## Ta5N6 (P63/mcm, no. 193), (11-21) face
r2SCAN results
surface energy γ: 2.34 J/m2

## δ-titanium(II) hydride (Fm-3m, no. 225), (111) face
r2SCAN results
surface energy γ: 1.34 J/m2

## AsOCl (arsenic(III) oxychloride) (P212121, no. 19), (001) face
r²SCAN+D4 results
surface energy γ: 0.12 J/m2

## CsNa8Br (R3m), (10-14) surface
r²SCAN+rVV10 results
surface energy γ: 0.19 J/m2

## Pt3Mg4H4 (I4/mmm, no. 139), (110) face
r2SCAN results
surface energy γ: 1.05 J/m2

## CsVN2 (Fd-3m), (111) surface
r2SCAN results
remark: may be polar
surface energy γ: 1.14 J/m2

## VB3 (R-3m, no. 166), (10-11) face
r2SCAN results
surface energy γ: 3.06 J/m2

## Ga2Te5 (digallium pentatelluride) (I4/m, no. 87), (121) face
r²SCAN+rVV10 results
surface energy γ: 0.38 J/m2

## TaZr3LiN6 (C2, no. 5), (10-1) face
r2SCAN results
surface energy γ: 1.20 J/m2

## In2Na9KO8 (Pnma, no. 62), (010) face, terminated at a different atomic plane
r2SCAN results
remark: may be polar
surface energy γ: 0.99 J/m2

## InPb2Bi (P-6m2), (10-14) surface
r²SCAN+rVV10 results
surface energy γ: 0.49 J/m2

## Ca2O2F2 (P21/m, no. 11), (100) face
r²SCAN+rVV10 results
surface energy γ: 0.78 J/m2